DFT results

Compound; System; Theory; Remark; Mean length of the stretching bonds [Å]
α-cristobalite SiO2(101) surface with 4.9 single silanol groups per nm²; band of the O-H stretch of weakly hydrogen-bonded OH bonded to Si (one mode per cell) at the reacting site before the step O-SiH3* + H2O → O-SiH2(OH)* + H2 (earlier: SiH3(NiPr2) binds at O-H and loses NiPr2 as HNiPr2), 1.6 nm² surface cell; rev-vdW-DF2; -; 0.974
clean Si0.5Ge0.5(001)-2×1; "band of the Si-H stretch of SiH3 bonded to Si (the lower in wavenumber of 2 such; one mode per cell) at the reacting site after the step Si2H6(g) → Si2H5* + H* (at the two atoms of one dimer (bare Si and bare Si)), 2.5 nm² cell"; GGA-PBEsol; the product may have lower forms; 1.511